Simulation summary

Ti4CrSb2 (I4/mcm)
functional: r2SCAN
remark: metallic, and in good metals electrons carry most of the heat
bulk modulus divided by modulus of rigidity: 1.40
P-wave velocity V_P: 5.00 km s⁻¹
v_t: 3.03 km s⁻¹
Debye velocity: 3.35 km s⁻¹
Debye temperature (Θ_D): 372 K
amorphous limit of the lattice thermal conductivity: 0.86 W/mK

Sr₂Zn₅Ge₃ (P4mm, tetragonal)
functional: r2SCAN
remark: metallic, and in good metals electrons carry most of the heat
bulk modulus divided by modulus of rigidity: 1.56
P-wave velocity V_P: 4.47 km s⁻¹
v_t: 2.63 km s⁻¹
Debye velocity: 2.91 km s⁻¹
Debye temperature (Θ_D): 320 K
amorphous limit of the lattice thermal conductivity: 0.74 W/mK

pyrite-type SnN₂
functional: r2SCAN
bulk modulus divided by modulus of rigidity: 1.34
P-wave velocity V_P: 7.54 km s⁻¹
v_t: 4.61 km s⁻¹
Debye velocity: 5.09 km s⁻¹
Debye temperature (Θ_D): 682 K
amorphous limit of the lattice thermal conductivity: 1.9 W/mK

La₂NHTe (I4̄m2, tetragonal)
functional: r2SCAN
bulk modulus divided by modulus of rigidity: 1.91
P-wave velocity V_P: 4.22 km s⁻¹
v_t: 2.34 km s⁻¹
Debye velocity: 2.61 km s⁻¹
Debye temperature (Θ_D): 277 K
amorphous limit of the lattice thermal conductivity: 0.63 W/mK

Sc₂ZnGa₂ (C2/m, monoclinic)
functional: r2SCAN
remark: metallic, and in good metals electrons carry most of the heat
bulk modulus divided by modulus of rigidity: 1.50
P-wave velocity V_P: 5.61 km s⁻¹
v_t: 3.33 km s⁻¹
Debye velocity: 3.69 km s⁻¹
Debye temperature (Θ_D): 417 K
amorphous limit of the lattice thermal conductivity: 0.98 W/mK

Pt4Cu3Sn (I4/mmm)
functional: r2SCAN
remark: metallic, and in good metals electrons carry most of the heat
bulk modulus divided by modulus of rigidity: 3.19
P-wave velocity V_P: 4.32 km s⁻¹
v_t: 2.03 km s⁻¹
Debye velocity: 2.29 km s⁻¹
Debye temperature (Θ_D): 280 K
amorphous limit of the lattice thermal conductivity: 0.79 W/mK

Tl₂PtBr₂Cl₂ (Pmm2, orthorhombic)
functional: r2SCAN+rVV10
bulk modulus divided by modulus of rigidity: 2.08
P-wave velocity V_P: 2.23 km s⁻¹
v_t: 1.21 km s⁻¹
Debye velocity: 1.35 km s⁻¹
Debye temperature (Θ_D): 127 K
amorphous limit of the lattice thermal conductivity: 0.26 W/mK

Sr₂La₂MgTi₃O₁₂ (P1, triclinic)
functional: r2SCAN
bulk modulus divided by modulus of rigidity: 1.79
P-wave velocity V_P: 7.02 km s⁻¹
v_t: 3.97 km s⁻¹
Debye velocity: 4.42 km s⁻¹
Debye temperature (Θ_D): 574 K
amorphous limit of the lattice thermal conductivity: 1.6 W/mK

TbCu₂In (Fm3̄m, cubic)
functional: r2SCAN
remark: metallic, and in good metals electrons carry most of the heat
bulk modulus divided by modulus of rigidity: 2.18
P-wave velocity V_P: 4.07 km s⁻¹
v_t: 2.17 km s⁻¹
Debye velocity: 2.43 km s⁻¹
Debye temperature (Θ_D): 276 K
amorphous limit of the lattice thermal conductivity: 0.68 W/mK

Ca₃Pt₃Ga (Cmcm, orthorhombic)
functional: r2SCAN
remark: metallic, and in good metals electrons carry most of the heat
bulk modulus divided by modulus of rigidity: 2.54
P-wave velocity V_P: 3.75 km s⁻¹
v_t: 1.91 km s⁻¹
Debye velocity: 2.14 km s⁻¹
Debye temperature (Θ_D): 227 K
amorphous limit of the lattice thermal conductivity: 0.54 W/mK

Sc₆AuSb₂ (P6̄2m, hexagonal)
functional: r2SCAN
remark: metallic, and in good metals electrons carry most of the heat
bulk modulus divided by modulus of rigidity: 1.87
P-wave velocity V_P: 4.87 km s⁻¹
v_t: 2.72 km s⁻¹
Debye velocity: 3.03 km s⁻¹
Debye temperature (Θ_D): 317 K
amorphous limit of the lattice thermal conductivity: 0.71 W/mK

Mg₄Pt₂Zn (R3̄m, rhombohedral)
functional: r2SCAN
remark: metallic, and in good metals electrons carry most of the heat
bulk modulus divided by modulus of rigidity: 3.41
P-wave velocity V_P: 4.02 km s⁻¹
v_t: 1.85 km s⁻¹
Debye velocity: 2.08 km s⁻¹
Debye temperature (Θ_D): 238 K
amorphous limit of the lattice thermal conductivity: 0.63 W/mK